CePdGa6 (P4/mmm, No. 123) (-3% equibiaxial strain in (100), other strain components zero) was studied in r2SCAN, where its energy difference ΔE with respect to the unstrained lattice equals 25.22 meV atom⁻¹ and its average in-plane normal stress (+ tensile, − compressive) equals -7.750 GPa.

Within PET-OMAD-S+D3(BJ) (machine-learned potential), SnSi3CGe3 (Cm) (+2% uniaxial strain along [100]) is found to have an energy difference ΔE with respect to the unstrained lattice of 2.935 meV atom⁻¹ and an axial stress under uniaxial loading (tensile positive) of 2.391 GPa.

Within LDA, KScO2 (R-3m) (+3% uniaxial strain along [1-100], other dimensions held) is found to have an energy difference ΔE with respect to the unstrained lattice of 8.686 meV atom⁻¹ and an axial stress under uniaxial loading (tensile positive) of 6.937 GPa.

Within Tersoff (force field), Ge3Si (P3m1, No. 156) (uniaxially strained by -1.2% along [1-100]) is found to have an energy difference ΔE with respect to the unstrained lattice of 1.437 meV atom⁻¹ and an axial stress under uniaxial loading (tensile positive) of -1.747 GPa.

Within PBE, Sr4HgCdGe2 (R-3m, No. 166) (biaxial ε∥ = -2%, (11-20) plane) is found to have an energy difference ΔE with respect to the unstrained lattice of 5.587 meV atom⁻¹ and an average in-plane normal stress (+ tensile, − compressive) of -1.506 GPa.

zinc blende HgSe (F-43m, No. 216) (+1.5% equibiaxial strain in (001), other strain components zero) was studied in PBEsol, where its energy difference ΔE with respect to the unstrained lattice equals 4.113 meV atom⁻¹ and its average in-plane normal stress (+ tensile, − compressive) equals 1.500 GPa.

Cd3HgTe4 (P-43m, No. 215) (+2% equibiaxial strain in (001), other strain components zero) was studied in PET-OMat-S+D3(BJ) (machine-learned potential), where its energy difference ΔE with respect to the unstrained lattice equals 6.920 meV atom⁻¹ and its average in-plane normal stress (+ tensile, − compressive) equals 1.523 GPa.

B2NP (R3m, No. 160) (+3% equibiaxial strain in (0001), other strain components zero) was studied in SevenNet-0 (machine-learned potential), where its energy difference ΔE with respect to the unstrained lattice equals 30.15 meV atom⁻¹ and its average in-plane normal stress (+ tensile, − compressive) equals 16.73 GPa.

Within EAM (force field), W3Mo2 (Fmmm, No. 69) (biaxial ε∥ = -2%, (001) plane) is found to have an energy difference ΔE with respect to the unstrained lattice of 21.97 meV atom⁻¹ and an average in-plane normal stress (+ tensile, − compressive) of -11.55 GPa.

Within r2SCAN, Pb2ZrTiO6 (Pmm2, No. 25) (biaxial ε∥ = -1%, (010) plane) (remark: doubtful: it includes the strain energy of another functional's geometry) is found to have an energy difference ΔE with respect to the unstrained lattice of -2.063 meV atom⁻¹.

tetragonal scheelite BiVO4 (uniaxially strained by -0.75% along [110]) was studied in SevenNet-l3i5 (machine-learned potential), where its energy difference ΔE with respect to the unstrained lattice equals 0.310 meV atom⁻¹ and its axial stress under uniaxial loading (tensile positive) equals -0.995 GPa.

Within MACE-MPA-0 (machine-learned potential), PbSn4SeTe4 (I4/mmm, No. 139) (biaxial ε∥ = +2%, (001) plane) is found to have an energy difference ΔE with respect to the unstrained lattice of 7.798 meV atom⁻¹ and an average in-plane normal stress (+ tensile, − compressive) of 1.851 GPa.

Within PET-OMat-S+D3(BJ) (machine-learned potential), Cd4SeTe3 (Pmm2) (-3% biaxial strain in the (100) plane) is found to have an energy difference ΔE with respect to the unstrained lattice of 11.48 meV atom⁻¹ and an average in-plane normal stress (+ tensile, − compressive) of -1.845 GPa.

Within PBEsol, GaAlAs2 (Cm, No. 8) (uniaxially strained by +1.5% along [100]) is found to have an energy difference ΔE with respect to the unstrained lattice of 1.948 meV atom⁻¹ and an axial stress under uniaxial loading (tensile positive) of 1.841 GPa.

Within PET-OMAD-S (machine-learned potential), an isolated sheet of TaS2 (biaxial strain ε∥ = -1.2%) is found to have an energy difference ΔE with respect to the unstrained lattice of 3.993 meV atom⁻¹ and an average in-plane stress σ2D (+ tensile, − compressive) of -1.721 N/m.

Within PBE+D3(BJ), BiSbSeTe2 (Pm, No. 6) (+1.5% [010]/[100] shear strain) is found to have an energy difference ΔE with respect to the unstrained lattice of 0.596 meV atom⁻¹ and a shearing stress of 0.417 GPa.

Within PBEsol, LuF3 (P-3m1, No. 164) (+4.5% [1-100]/[11-20] shear strain) is found to have an energy difference ΔE with respect to the unstrained lattice of 5.223 meV atom⁻¹ and a shearing stress of 2.680 GPa.

Cd4SSe2Te (P3m1, No. 156) (+1.5% equibiaxial strain in (0001), other strain components zero) was studied in r2SCAN, where its energy difference ΔE with respect to the unstrained lattice equals 3.856 meV atom⁻¹ and its average in-plane normal stress (+ tensile, − compressive) equals 1.589 GPa.

PdNiSi (P3m1, No. 156) ([1-100] axis strained by +1.5%, remaining dimensions unchanged) was studied in SevenNet-l3i5 (machine-learned potential), where its energy difference ΔE with respect to the unstrained lattice equals 2.097 meV atom⁻¹ and its axial stress under uniaxial loading (tensile positive) equals 3.311 GPa.

Within PET-OMat-S (machine-learned potential), TaNb7C8 (P2/m, No. 10) (biaxial ε∥ = +1%, (001) plane) is found to have an energy difference ΔE with respect to the unstrained lattice of 3.184 meV atom⁻¹ and an average in-plane normal stress (+ tensile, − compressive) of 4.473 GPa.

Co15Al4 (P4/mmm) (-1% biaxial strain in the (001) plane) was studied in MEAM (force field), where its energy difference ΔE with respect to the unstrained lattice equals 2.174 meV atom⁻¹ and its average in-plane normal stress (+ tensile, − compressive) equals -2.965 GPa.

Within PBE, high-temperature clinoenstatite (MgSiO3) (+3% equibiaxial strain in (001), other strain components zero) is found to have an energy difference ΔE with respect to the unstrained lattice of 11.88 meV atom⁻¹ and an average in-plane normal stress (+ tensile, − compressive) of 5.179 GPa.

Ni2Cu3Al (Pm, No. 6) (biaxial ε∥ = -2.4%, (001) plane) was studied in EAM (force field), where its energy difference ΔE with respect to the unstrained lattice equals 9.936 meV atom⁻¹ and its average in-plane normal stress (+ tensile, − compressive) equals -5.935 GPa.

Ag2CO3 (P21/m, No. 11) (biaxial ε∥ = +4.5%, (100) plane) was studied in PET-OMAD-S+D3(BJ) (machine-learned potential), where its energy difference ΔE with respect to the unstrained lattice equals 20.35 meV atom⁻¹ and its average in-plane normal stress (+ tensile, − compressive) equals 5.821 GPa.

PbBr2 (Pnma) (-2% uniaxial strain along [100]) was studied in rev-vdW-DF2, where its energy difference ΔE with respect to the unstrained lattice equals 1.009 meV atom⁻¹ and its axial stress under uniaxial loading (tensile positive) equals -0.398 GPa.

Within GFN1-xTB (tight binding), Ti3CN2 (P-3m1, No. 164) (+3% [0001]/[11-20] shear strain) is found to have an energy difference ΔE with respect to the unstrained lattice of 2.871 meV atom⁻¹ and a shearing stress of 3.232 GPa.

Li3Bi (P63/mmc) (+2.4% uniaxial strain along [11-20]) was studied in LDA, where its energy difference ΔE with respect to the unstrained lattice equals 2.305 meV atom⁻¹ and its axial stress under uniaxial loading (tensile positive) equals 1.595 GPa.

Within PBE+D3(BJ), GeSSe (P3m1, No. 156) (uniaxially strained by -0.5% along [1-100]) is found to have an energy difference ΔE with respect to the unstrained lattice of 0.180 meV atom⁻¹ and an axial stress under uniaxial loading (tensile positive) of -0.445 GPa.

Within PET-MAD-S 1.6 (machine-learned potential), Ga2AlNSb2 (I-4m2, No. 119) (biaxial ε∥ = -2%, (110) plane) is found to have an energy difference ΔE with respect to the unstrained lattice of 5.715 meV atom⁻¹ and an average in-plane normal stress (+ tensile, − compressive) of -2.089 GPa.

AlAsO4 (P3121) (+1% biaxial strain in the (0001) plane) was studied in PBE, where its energy difference ΔE with respect to the unstrained lattice equals 0.388 meV atom⁻¹ and its average in-plane normal stress (+ tensile, − compressive) equals 0.599 GPa.

Within SevenNet-l3i5 (machine-learned potential), NdPt5 (P6/mmm) (+2% uniaxial strain along [0001], other dimensions held) is found to have an energy difference ΔE with respect to the unstrained lattice of 7.257 meV atom⁻¹ and an axial stress under uniaxial loading (tensile positive) of 5.982 GPa.

Within B3LYP+D3(BJ), HfSiO4 (P21, No. 4) (-3% equibiaxial strain in (001), other strain components zero) (remark: doubtful: it includes the strain energy of another functional's geometry) is found to have an energy difference ΔE with respect to the unstrained lattice of -4.742 meV atom⁻¹.